Calculated properties

formula & symmetry & functional & result \\
\hline
LiNiTiO4 & C2/c & r2SCAN+U & calculated min. direct gap 0.84 eV \\
Mg3Cr2O7 & Cmc21 & an independent-particle absorption spectrum (r2SCAN+U) & photovoltaic efficiency limit for an absorber thickness of 100 nm 20.8 % \\